Calculated properties

According to r2SCAN meta-GGA, ReTc₂N (P6̄m2, no. 187) has a wavelength (dip in reflectance) of 720 nm and a reflectance (dip in reflectance) of 51 %.
According to r2SCAN meta-GGA, Ti₂GaN (R3m, no. 160) has an electrons per atom (filled shells, N 2p) of 4.1 and a band centre from the Fermi level (filled shells, N 2p) of -5.57 eV.
At the r2SCAN meta-GGA level, La2Fe12P7 (Pm) shows a mean Bader basin volume (La) of 18.6 Å³, a mean Bader basin volume (Fe) of 11.1 Å³ and a mean Bader basin volume (P) of 16.6 Å³.
At the r²SCAN+rVV10 level, Ba2BiTaS6 (C2/m) shows a quadrupole coupling size (Bi) of 48.3 MHz, a highest NQR line (Bi) of 8.01 MHz, a field gradient Vzz (Ta) of 2.77 ×10²¹ V/m², a field gradient's asymmetry (Ta) of 0.26, a quadrupole coupling size (Ta) of 213 MHz and a highest NQR line (Ta) of 45.2 MHz.
At the r2SCAN meta-GGA level, TaIr₂Zn (I4/mmm, no. 139) shows a wavelength (dip in reflectance) of 500 nm and a reflectance (dip in reflectance) of 49 %.
According to r2SCAN meta-GGA, Ni2CuSb (Fm-3m) has a shear modulus of 31.9 GPa, a Young's modulus of 90.1 GPa, a Poisson ratio of 0.41, a density of 9.67 g/cm³, a hydrostatic bulk modulus of 169 GPa and a universal anisotropy index of 24.
According to r2SCAN meta-GGA, CaCu₂Zn₃ (P6/mmm, no. 191) has an absorption of a small sphere in water (400 to 700 nm) of 32 μm²/μm³ and an absorption of a small sphere in water (700 to 1350 nm) of 2.1 μm²/μm³.
According to r2SCAN meta-GGA, Cu₅Al (Amm2, no. 38) has a colour CIELAB (L*) of 87, a colour CIELAB (a*) of 2, a colour CIELAB (b*) of 7 and a colour CIELAB (C*) of 7.